Task: estimate the DFT-HSE06 result for interstitial H in the near-interface region of the SiO$_2$/GaN(1$\bar{1}$00) system (5.7 Å into the GaN from interface 1, bonded to 1 Ga + 1 N at charge +1, bonded to 3 Ga at charge -1) (remark: one site in one model; a metastable level; the H stays a proton, with its electrons on the stack's own atoms; this method missed its lab check).
Answer: transition level above valence band of GaN (0/-1) 2.18 eV, transition level below conduction band of GaN (0/-1) 1.03 eV, transition level above valence band of amorphous SiO2 (0/-1) 3.07 eV and transition level below conduction band of amorphous SiO2 (0/-1) 4.40 eV

Q: What does HISS give for interstitial H near the interface of Al2O3 on GaN(0001) (3.7 Å into the amorphous Al2O3 from interface 1, the Ga face, (0001), of GaN against Al2O3, bonded to 1 O at charge +1, bonded to 1 Al at charge -1) (remark: one site in one model; one charge is only metastable; its depth differs with its charge; the same calculation in HSE06 missed its lab check)?
A: The transition level above valence band of GaN (+1/0) is 5.12 eV.